Computed values

crystal  symmetry  case  theory  remark  highest Γ-point phonon frequency [1/cm]
C4H11NO2Te  Pmn21  at 1.5 GPa  rVV10  without LO-TO splitting  3254